Simulation summary

BiF$_{3}$ in P6$_{3}$/mmc
functional: r²SCAN
heat of formation: -2.6 eV/atom
observed: BiF3 (phase not stated): formation enthalpy = -900 kJ/mol (298 K)

NpHS in P$\bar{6}$m2
functional: r²SCAN
heat of formation: -1.6 eV/atom

Rb8Ag2PbBi5 in P1
functional: r²SCAN+rVV10
heat of formation: -0.4 eV/atom

CuTlGa$_{2}$ in P4/nmm, spin polarization neglected
functional: r²SCAN
heat of formation: 0.0 eV/atom

HfIrSn$_{4}$ in P4/nbm
functional: GGA-PBEsol
heat of formation: -0.3 eV/atom

Ba$_{3}$Rh$_{4}$ in Immm
functional: r²SCAN
heat of formation: -0.2 eV/atom

GeI$_{2}$ in Pnma
functional: r²SCAN+D4
heat of formation: -0.3 eV/atom
observed: GeI2 (P-3m1): formation enthalpy = -92 kJ/mol (298 K)

Li$_{3}$Pb$_{4}$ in P4/mmm
functional: r²SCAN
heat of formation: -0.2 eV/atom

Li$_{6}$Pt$_{7}$Al$_{16}$ in Fm$\bar{3}$m
functional: r²SCAN
heat of formation: -0.8 eV/atom

LiBe2As2 in P-3m1
functional: r²SCAN
heat of formation: -0.4 eV/atom

Ba$_{4}$RhBi in R$\bar{3}$m
functional: r²SCAN+rVV10
heat of formation: -0.6 eV/atom

InO(OH) in Pmn2$_{1}$
functional: optB86b-vdW
heat of formation: -1.5 eV/atom

Rh$_{3}$PbBiS$_{2}$ in R$\bar{3}$m
functional: GGA-PBEsol
heat of formation: -0.4 eV/atom

CaBN in Cmcm
functional: r²SCAN
heat of formation: -1.0 eV/atom

NaBaGaH$_{6}$ in F$\bar{4}$3m
functional: r²SCAN
heat of formation: -0.3 eV/atom

Rb$_{2}$HfI$_{6}$ in P4/mnc
functional: r²SCAN+rVV10
heat of formation: -1.4 eV/atom